Calculated properties

HSE gives the (10-10) surface of Sc2InN3 in P-3m1, No. 164 (thickness t = 11.3 Å) an ionization energy of 4.14 eV.
GGA-PBE gives a nanosheet of CrSiTe3 (chromium silicon telluride) an ionization energy of 4.99 eV.
GGA-PBEsol gives the (11-20) surface of SiGe in P-3m1 (9.9 Å film, hydrogen-capped) an ionization energy of 4.55 eV.
HSEsol predicts that the (010) surface of Sn2Sb2Se5 in Cm, No. 8 (thickness t = 11.8 Å) has an ionization energy of 5.28 eV.
GGA-PBEsol predicts that the (110) surface of diamond-cubic Ge in Fd-3m (8.0 Å film, hydrogen-capped) has an ionization energy of 4.42 eV.
SCAN gives a sheet of ZrPtS2Se2 (remark: doubtful) an ionization energy of 6.15 eV.
HSE06@PBE predicts that the (001) surface of rock-salt lithium chloride (thickness t = 7.7 Å) has an ionization energy of 7.99 eV.
r2SCAN+rVV10 predicts that a nanosheet of In4Se3S in Cm, No. 8 (N = 2 layers) (remark: doubtful) has an ionization energy of 5.96 eV.
PBE+D3 gives the (11-20) surface of Ge3Si in R3m, No. 160 (H-capped slab of thickness 11.8 Å) an ionization energy of 4.30 eV.
GGA-PBE gives the (10-10) surface of SnC in P63mc (9.2 Å film, hydrogen-capped) an ionization energy of 4.52 eV.
GGA-PBEsol predicts that a nanosheet of Sb2SeTe2 (remark: doubtful) has an ionization energy of 5.07 eV.
GGA-PBEsol predicts that the (100) surface of NaTaO3 (sodium tantalate) in Cmcm, No. 63 (thickness t = 7.2 Å) has an ionization energy of 7.48 eV.